| compound | symmetry | system | theory | remark | result |
|---|---|---|---|---|---|
| Al₃Ta (tantalum trialuminide) | I4/mmm, no. 139 | vacant tantalum site neighboring a nitrogen interstitial (Va_Ta–Nᵢ), TiAl3 prototype, Pearson symbol tI8 | r2SCAN | not checked against measurements | defect formation energy relative to the lowest-energy N site at the Al-rich limit where a native defect becomes spontaneous 0.00 eV; defect formation energy relative to the lowest-energy N site at the Ta-rich limit where a native defect becomes spontaneous 1.08 eV; relative formation energy of N (most stable site = 0) at chemical potentials midway between the two limits 0.00 eV |
| W₅Si₃ (pentatungsten trisilicide) | I4/mcm, no. 140 | vacant tungsten site neighboring a nitrogen interstitial (Va_W–Nᵢ), vacancy on the 16k W site, in a hole beside the vacant site | RPBE | not checked against measurements; a lower pair with a displaced host atom isn't counted | defect formation energy relative to the lowest-energy N site at the W-rich limit where a native defect becomes spontaneous 1.25 eV; defect formation energy relative to the lowest-energy N site at the Si-rich limit where a native defect becomes spontaneous 0.74 eV; relative formation energy of N (most stable site = 0) at chemical potentials midway between the two limits 0.74 eV |